First-principles data

## Ti2Co2SiGe (Pmc21), Pmc21 order with 25% unlike pairs
HSE12s results
calculated band gap: 0.00 eV

## C3H5NS2 (P-1), at 6 GPa
PBE0 results
calculated band gap: 4.11 eV

## PtPdNi2SiGe3 (Pm), uniaxial strain ε = -0.8% along [001]
r²SCAN results
calculated band gap: 0.00 eV

## MgVBr6 (R-3), (0001) in-plane biaxial strain of -1.5%
PBEsol+DMFT results
calculated band gap: 0.00 eV

## Gd2B3C2 (Cmmm), uniaxial strain ε = +1.5% along [001]
HSE results
calculated band gap: 0.00 eV

## silica (SiO2) (P6_322), uniaxial strain ε = -2% along [1-100]
HSE results
calculated band gap: 7.36 eV
observed: unstrained SiO2 (phase not stated): band gap = 9.0 eV (300 K)

## Mn2Rh3Bi (P-3m1)
TM results
calculated band gap: 0.00 eV

## alpha-tetrathiafulvalene (C6H4S4) (P2_1/c)
HSE06+D3(BJ) results
calculated band gap: 2.18 eV

## A-type Y2O3 (P-3m1), -2.4% uniaxial strain along [1-100]
PBEsol0 results
calculated band gap: 6.45 eV
observed: unstrained Y2O3 (Ia-3): band gap = 5.6 eV (approximate value)

## TaNb2SiC4 (P3m1), P3m1 order with 20% unlike pairs
HSE results
calculated band gap: 0.00 eV

## Sc2InS (R3m)
r²SCAN results
calculated band gap: 0.00 eV

## carbon dioxide (CO2) (Pbcn), at 3 GPa
GW (G0W0@HSE06) results
calculated band gap: 10.88 eV

## Sr2SOCl2 (C2)
HSE06+D3 results
calculated band gap: 3.55 eV

## Au2CdGeTe4 (I-42m)
HSE results
calculated band gap: 0.00 eV

## LaGa2 (P6/mmm)
HSE results
calculated band gap: 0.00 eV
observed: band gap = 0 eV (a metal, no gap)

## KScS2 (P63/mmc)
GGA-PBEsol results
calculated band gap: 1.66 eV

## Li2YbYF8 (I-4)
HSE results
remark: 4f levels left out
calculated band gap: 10.34 eV

## TaPb2 (Fddd)
vdW-DF2 results
calculated band gap: 0.00 eV

## Ni4SnSiO8 (F-43m), parallel spin alignment
HLE17 results
calculated band gap: 1.71 eV

## SnH3Br (Pmn2_1)
r²SCANh results
calculated band gap: 4.80 eV

## SrBi2SnO6 (R3), -2.4% biaxial strain in the (10-10) plane
r²SCAN results
remark: doubtful: the cells may differ in a second way, such as a distortion that only some of them made, so their differences needn't come from the stated change
calculated band gap: 3.28 eV

## V2MoO8 (Cmm2), uniaxial strain ε = +0.75% along [100]
evGW0@PBEsol results
remark: doubtful: differences from other cells or methods may come from unequal k-meshes, smearings or other settings
calculated band gap: 2.44 eV

## indium nitride (InN) (P4_2/mnm), (001) in-plane biaxial strain of -1%
B3PW91 results
calculated band gap: 1.14 eV
observed: unstrained InN (P63mc): band gap = 0.7 eV (300 K, direct)

## C16H6Cl2N4 (P2_1/c)
r²SCAN+D4 results
calculated band gap: 1.64 eV